Calculated properties

Compound, Space group, Case, Functional, Remark, Result
Ta3Nb2W5, P2/m, -, hybrid DFT (HSE06), doubtful, density of states within about 0.2 eV of the Fermi level 0.614 states/eV per atom
Pt2PdNi6, P42/mnm, "(100) surface, 11.5 Å film", DFT (r2SCAN), -, density of states within about 0.2 eV of the Fermi level 0.917 states/eV per atom; spin polarisation near the Fermi level -67.74 %; largest spin moment on one atom 1.095 μB
Ba2O, P4/nmm, "(100) surface plane, 12.6 Å thin film", DFT (PBEsol), -, density of states within about 0.2 eV of the Fermi level 0.934 states/eV per atom
La3AuAl3Si2, P-62m, "(10-10) surface plane, 18.7 Å thin film", DFT (r2SCAN), -, density of states within about 0.2 eV of the Fermi level 0.454 states/eV per atom
epsilon-Ag3Sn, Pmmn, -, DFT-LDA, -, density of states within about 0.2 eV of the Fermi level 0.264 states/eV per atom
VMn5Ga4, P4/mmm, "(101) surface, 11.1 Å film", DFT (PBEsol), doubtful, density of states within about 0.2 eV of the Fermi level 0.719 states/eV per atom; spin polarisation near the Fermi level -42.51 %; largest spin moment on one atom 3.559 μB
Y3CBi, P63/mmc, "(10-10) surface, 5.8 Å film", MVS, -, density of states within about 0.2 eV of the Fermi level 0.499 states/eV per atom
Sc3Zn4Si2, P-62m, "(10-10) surface plane, 5.6 Å thin film", DFT-LDA, -, density of states within about 0.2 eV of the Fermi level 0.500 states/eV per atom